Formula  Space group  Case  Theory  Remark  Result
α-Al2O3  R-3c  S on O's site, net spin 0 μB at charge +4 and 1 μB at charge +3  r2SCAN meta-GGA  it has rearranged away from the named sites; one charge is never the lowest (negative U); an unsure charge correction; such values missed their lab check  relaxation energy (charge +4, from the geometry of charge +3) 2.61 eV; Huang Rhys factor (charge +4, from the geometry of charge +3) 45; effective phonon energy (charge +4, along the +4/+3 configuration coordinate) 54 meV; relaxation energy (charge +3, from the geometry of charge +4) 2.27 eV; Huang Rhys factor (charge +3, from the geometry of charge +4) 53; effective phonon energy (charge +3, along the +4/+3 configuration coordinate) 38 meV
monoclinic HfO2  P21/c  vacancy of Hf, net spin 0 μB at charge -2 and 1 μB at charge -3, in a metastable form at charge -3  DD-r2SCAN  one charge is never the lowest (negative U); a lower electronic state was found; such values missed their lab check  relaxation energy (charge -2, from the geometry of charge -3) 3.09 eV; relaxation energy (charge -3, from the geometry of charge -2) 4.39 eV
beta-Si3N4  #176  As dopant on a N site (As(N)), N site in a shell of 3 Si, mean radius 1.74 Å, charge states 0 and -1 with net moments of 0 μB and 1 μB respectively  DD-r2SCAN  one charge is never the lowest (negative U); such values missed their lab check  relaxation energy (charge 0, from the geometry of charge -1) 1.99 eV; Huang Rhys factor (charge 0, from the geometry of charge -1) 40; effective phonon energy (charge 0, along the 0/-1 configuration coordinate) 46 meV; effective phonon energy (charge -1, along the 0/-1 configuration coordinate) 48 meV; emission width at 0 K (hole capture at charge -1) 0.77 eV
wurtzite GaN  #186  vacancy-Sn pair (V(Ga)–Sn(Ga)), total magnetization (μB): 3 for q = +1, 2 for q = 0  HISS  the spin is unsure; such values missed their lab check  relaxation energy (charge +1, from the geometry of charge 0) 0.73 eV; Huang Rhys factor (charge +1, from the geometry of charge 0) 18; effective phonon energy (charge +1, along the +1/0 configuration coordinate) 35 meV; relaxation energy (charge 0, from the geometry of charge +1) 0.75 eV; Huang Rhys factor (charge 0, from the geometry of charge +1) 18; effective phonon energy (charge 0, along the +1/0 configuration coordinate) 36 meV
c-Si  -  Cl-Sb pair (Cl(i)–Sb(Si)), total magnetization (μB): 0 for q = +2, 1 for q = +1  r2SCAN meta-GGA  one charge is never the lowest (negative U); the pair isn't bound at some charges; from an extrapolated curve; such values missed their lab check  relaxation energy (charge +1, from the geometry of charge +2) 0.08 eV; Huang Rhys factor (charge +1, from the geometry of charge +2) 5.6
4H-SiC  -  S dopant on a Si site (S(Si)), at the k site of Si, total magnetic moment 0 μ_B for q = +2 and 1 μ_B for q = +1  HSE06 hybrid DFT  the same atoms are lower as another defect; from an extrapolated curve; such values missed their lab check  relaxation energy (charge +1, from the geometry of charge +2) 1.03 eV; Huang Rhys factor (charge +1, from the geometry of charge +2) 21